First-principles data

Formula; Symmetry; Method; Result
Rh4CuZn3; I4/mmm; r2SCAN meta-GGA; electronic DOS at the Fermi energy 0.95 per eV per atom
Mg2As2O7·2H2O; P2_1/c; r2SCAN meta-GGA; "O 2p electron count per atom (filled states) 5.1; O 2p-band center vs. VBM (occupied states) -2.30 eV"
Sr2Pt2Al; Fdd2; r2SCAN meta-GGA; calculated fundamental gap including spin–orbit effects 0.00 eV
Ni3CuZn4; I4/mmm; r2SCAN meta-GGA; "interband contribution to ε2 at 3 eV 8.6; interband contribution to ε2 at 5 eV 6.5"